Calculated properties

With HSE06 hybrid DFT, we obtain for triclinic C16H16N4OS (space group P-1) a calculated least direct gap of 3.22 eV and a calculated band gap with spin-orbit coupling of 3.18 eV.
Calculations on orthorhombic Mg1 Sb1 (space group Pbca) with r2SCAN+rVV10 yield an elastic constant (C11) of 77.9 GPa, an elastic constant (C12) of 28.7 GPa, an elastic constant (C13) of 29.1 GPa, an elastic constant (C22) of 84.3 GPa, an elastic constant (C23) of 27.1 GPa and an elastic constant (C33) of 55.6 GPa.